1. triclinic Ag$_{2}$LiAsTeSe$_{3}$ (P1, No. 1): DFT (LDA) (remark: doubtful: it includes the strain energy of another functional's geometry) mixing energy relative to Ag$_{2}$LiAsSe$_{4}$ and Ag$_{2}$LiAsTe$_{4}$ in the I-4 structure -4.069 meV/atom